DFT results

crystal & system & functional & remark & gas-phase electronic part of the Gibbs energy barrier at 25 °C [kJ/mol] & continuum solvation part of the Gibbs energy barrier at 25 °C [kJ/mol] & zero-point part of the Gibbs energy barrier at 25 °C [kJ/mol] & thermal enthalpy part of the Gibbs energy barrier at 25 °C [kJ/mol] & entropic (-TΔS) part of the Gibbs energy barrier at 25 °C [kJ/mol] \\
\hline
neutral Si–Ge bond hydrolysis in SiF$_3$–Ge(GeH$_3$)$_3$ (SiGe cluster model) in water & associative reaction in pure water with 3 more waters included explicitly & ωB97M-V/SMD//B3LYP-D4 & this method missed its lab check; ωB97M-V's barriers for Ge and SiGe are far above those from measured etch rates & 83.6 & -59.5 & 3.2 & -2.0 & 49.9 \\